Simulation summary

ordered Ru2ZnSn0.5Ge0.5 (No. 123) by r2SCAN -> unit cell dimension a 4.294 angstrom, c-axis length 6.128 angstrom
ReCr2O6 (P42/mnm), (101) surface, 8.0 Å film by vdW-DF-C09 -> electron affinity (EA) 4.24 eV
InAuMgCa, (110) thin film, ~12 Å thick, indexed on the ordered crystal's axes, outermost In replaced by Al by HSE12s -> computed band gap 0.00 eV
MnBaP2Se8 (10-10) surface (No. 147), film thickness 10.5 Å by HSE06 -> largest local spin magnetic moment μ_spin 3.869 μB
inverse spinel dimagnesium titanate (No. 74), phosphorus substitutional on oxygen (next to 3 Mg and 1 Ti), substituted fraction x = 1/16 by PBEsol (remark: doubtful) -> net μ_spin per cell 0.333 μB, largest local spin magnetic moment μ_spin 0.116 μB
PbK2SeTe (No. 11) by PBEsol+D3(BJ) -> effective mass of electrons 0.37 m_e
InAu4 (No. 12), neutral interstitial krypton, In-rich case, periodic cell with 30 atoms by HSE06 (remark: doubtful: it includes the strain energy of another functional's geometry) -> E_f 6.74 eV
CuTiZr2 (No. 123) by r2SCAN -> ΔHf -0.07 eV per atom
Pd5Co3 (No. 123) by LDA -> electronic density of states near the Fermi level (within about 0.4 eV) 1.169 states/eV per atom, electron spin polarization in an energy window around EF -65.58 %, largest local spin magnetic moment μ_spin 1.953 μB
GaNi8Y3 (No. 8) by PBEsol (remark: doubtful: it relaxed to a cell whose proportions differ from the given one's by over 8%) -> electronic density of states near the Fermi level (within about 0.4 eV) 0.767 states/eV per atom
Sn2Ir (No. 225), germanium substitutional on tin, x_Ge = 12.5% by optB88-vdW -> electronic density of states near the Fermi level (within about 0.4 eV) 0.476 states/eV per atom
Mg2Zn3Se3Te2 (Cm), neutral Zn vacancy (site 3 of 3), 30-atom cell by HSE06 -> computed largest Eg near the Fermi energy 2.303 eV, largest local spin magnetic moment μ_spin 0.012 μB
Sc2Se (No. 164), neutral interstitial oxygen, 27 atoms per supercell by AM05 -> electronic density of states near the Fermi level (within about 0.4 eV) 0.998 states/eV per atom
CuNaRbP (No. 11), neutral copper on the sodium site, 32-atom supercell, referenced to the pure elements by r2SCAN+D3(BJ)-ATM (remark: doubtful: it includes the strain energy of another functional's geometry) -> E_f 1.20 eV
Sc5S6 (No. 12), indium substitutional on scandium (site 3 of 3), substituted fraction x = 1/15 by GAM -> ΔE_sub 3.31 eV
CuAg8 (0001) surface (No. 148), film thickness 13.8 Å by LDA (remark: doubtful: it includes the strain energy of another functional's geometry) -> surface energy 1.15 J m-2
ZnSrOTe (No. 186) by SevenNet-0 (machine-learned potential) -> stiffness matrix element C44 20.03 GPa, Poisson's ratio (Voigt–Reuss–Hill average) 0.321, aggregate compressional wave velocity VP 3.798 km s⁻¹, polycrystalline shear wave velocity 1.948 km s⁻¹, θD from elastic constants 224.7 K
cubic monocalcium silicate perovskite (No. 221), magnesium substitutional on silicon, substituted fraction x = 1/8 by LAK -> computed largest Eg near the Fermi energy 5.770 eV
Fe6SiGe2 (P-62m), (10-10) surface, 16.7 Å film by HSEsol -> total magnetic moment per atom 1.64 μB/atom
CrRb2H5 (No. 123), neutral vacancy on the chromium sublattice, 32-atom supercell, referenced to the pure elements by HSE06 (remark: not the ground state; doubtful: it includes the strain energy of another functional's geometry) -> E_f 1.48 eV
Sr3HfV2O9 (P-3m1), neutral O vacancy (next to 2 V), 30-atom cell, from the pure elements by r2SCAN -> E_f 4.93 eV
SnTl2MgS4 (No. 121), neutral vacancy on the tin sublattice, 32 atoms per supercell by r2SCAN (remark: doubtful: the cell's symmetry or starting geometry may have kept it from a lower structure) -> average outward movement of the atoms coordinating the defect site 0.233 angstrom, greatest distance moved by any host atom 0.973 angstrom
SnPtLa (No. 157), neutral vacancy on the platinum sublattice (next to 3 La and 6 Sn), 27-atom supercell, referenced to the pure elements by PET-OMAD-S (machine-learned potential) -> E_f 2.06 eV
Sc8Ge3BiTe4 (R-3m), Si substituting for Ge, 1 in 6 by r2SCAN+SOC (remark: doubtful: it includes the strain energy of another functional's geometry) -> ΔE_sub 0.43 eV